First-principles data

## Si, complex of carbon at a substitutional site and a hydrogen interstitial defect, charge 0, spin 1/2, about C3v symmetry, nucleus: Si with 4 Si at 2.35 to 2.36 Å, 5.68 Å from the atom with the most spin, mean of 3 alike
DD-PBE0 on HSE06 geometries results
spin-up minus spin-down electron count in the atom's Voronoi cell: 0.021 electrons